PBEsol gives CuHg2InS4 (space group No. 8) a formation energy of -0.32 eV/atom.
PET-MAD-S 1.6 (machine-learned potential) predicts that MgSiSbAs (space group No. 24) has a bulk modulus of 52 GPa.
TM predicts that Pb7SnS6Se2 (space group No. 10) ((100) plane strained biaxially by +3%) (remark: doubtful: the gap is so narrow that the bands may be crossed or inverted) has a calculated smallest direct gap of 0.061 eV.
r2SCAN predicts that Nb2VN3 (space group R32) has a density of states within about 0.2 eV of the Fermi level of 0.106 states/eV per atom.
PBEsol predicts that CoNiCu2 (space group P-6m2) has a lattice constant a of 2.463 Å, a lattice constant c of 16.52 Å, a density of 9.368 g/cm³ and a mean distance to the nearest neighbour of 2.463 Å.
r2SCAN predicts that stillwellite-type SrBPO5 (space group P3221) has a density of 3.747 g/cm³, a mean distance to the nearest neighbour of 1.611 Å, a lattice constant a of 6.860 Å, a lattice constant c of 6.830 Å and a mean distance from the Sr site to its 10 nearest neighbours of 2.713 Å. When it is measured, the density is 3.77 g/cm³ (trigonal, experimental density) and a = 6.885 Å (trigonal).
optB88-vdW predicts that CH3Cl (space group Cmc21) (at 3 GPa) has a volume of 9.7 Å³/atom.
r2SCAN predicts that Ba2CuO3 (space group No. 71) (under uniaxial strain of -1.2% in the [010] direction) has a density of states within about 0.2 eV of the Fermi level of 0.116 states/eV per atom, an energy relative to the unstrained cell of 1.052 meV/atom and a uniaxial stress, positive in tension of -1.493 GPa.
r2SCAN predicts that CuInSn2O6 (space group No. 146) (under uniaxial strain of -1% in the [11-20] direction) has a lattice constant a of 5.409 Å, a lattice constant c of 14.78 Å, a density of 6.857 g/cm³, a mean distance to the nearest neighbour of 2.042 Å, a shortest distance from In to its first shell of neighbours of 2.133 Å and a longest distance from In to its first shell of neighbours of 2.285 Å.
r2SCAN gives Ba3Cu4Sb4 (space group No. 12) (under 2 GPa) a volume of 25.8 Å³/atom.
LDA gives nickel nitride (Ni3N) (space group No. 182) a density of states within about 0.2 eV of the Fermi level of 0.571 states/eV per atom.
r2SCAN+D3(BJ) predicts that C17H15NO4 (space group No. 1) ((001) biaxial strain, ε_∥ = +2%, ε_⊥ = 0) (remark: doubtful) has a hole mass (harmonic mean over directions) of 6.715 m_e.
PET-OMAD-S (machine-learned potential) gives Pt3O8 (space group No. 148) ((0001) plane strained biaxially by -1%) a volume of 10.3 Å³/atom.
r2SCAN gives HfMn3Ga8 (space group No. 156) a lattice constant c of 8.243 Å, a density of 7.694 g/cm³, a mean distance to the nearest neighbour of 2.664 Å and a shortest distance from Mn to its first shell of neighbours of 2.938 Å.
HSE06 predicts that CaNi2AlAs (space group No. 119) has a calculated band gap of 0.00 eV.
PET-OMat-S (machine-learned potential) gives Cu2InSn (space group No. 38) a formation energy of 0.02 eV/atom.